ωB97M-V//r2SCAN+rVV10 with a CCSD(T) cluster correction predicts that the ligand transfer F* + AlCl3 → Cl* + AlFCl2, which hands Cl to a top Si atom (originally bonded to 3 O and 1 F) on amorphous SiO2 with 4.1 F/nm² (lateral cell area of 1.45 nm²) (remark: r2SCAN+rVV10 missed its lab check on barriers; a higher saddle may lie on the way; one patch of a glass that a learned potential made; the surface is metastable, as it has a lower form) has an activation barrier (from the adsorbed state) of 1.18 eV, a transition-state energy (relative to the separated reactants) of 0.33 eV, a reverse barrier (from the adsorbed products) of 0.92 eV and an overall barrier (largest rise from any state to a later one, desorption included) of 1.19 eV.
HSE06 ΔSCF on r2SCAN geometries gives an In atom (with a share of the trapped electrons; neighbours O at 2.21, 2.25, 2.26 and 2.28 Å; nearest metal In at 2.83 Å; 1.59 Å from the defect) at an O vacancy with one H 3.5 Å away (charge -1; as H on metal; the missing O was bonded to 3 In and 1 Ga; the metals nearest to the vacant site are In at 1.6 Å, In at 1.8 Å, In at 2.2 Å, Zn at 3.5 Å and Ga at 3.6 Å) in non-crystalline InGaZnO4 (remark: not checked against measurements; a learned potential made the glass; metals trap two of the electrons, and in HSE06 such forms are almost never as stable as charge +1; without the cell's charged background, about 0.2 eV higher per unit of positive charge) a core-level In 3d binding-energy shift (relative to its element's mean in the defect-free film) of -0.14 eV.
r2SCAN+rVV10 gives Si(OEt)4 adsorbed on bare Al(111) (molecular adsorbate, areal density 0.91 nm⁻²) (remark: some Bader basins are ill defined) a net Bader charge on the adsorbate of -0.26 e.
r²SCAN predicts that an O atom (bonded to 3 Ga; 3.83 Å from the defect) at interstitial H (charge -1; as H on metal; nearest metals Zn at 1.6 Å, Zn at 1.7 Å, Zn at 2.8 Å, Ga at 3.0 Å and Zn at 3.1 Å) in amorphous GaZnO_x (Ga/Zn = 2/1) (remark: not checked against measurements; a learned potential made the glass; usually not the lowest form at this charge; without the cell's charged background, about 0.2 eV higher per unit of positive charge; with the core hole its sign may differ) has an initial-state O 1s binding-energy shift (relative to its element's mean in the defect-free film) of 0.43 eV and an initial-state O 1s binding-energy shift (relative to the same atom without the defect) of -0.04 eV.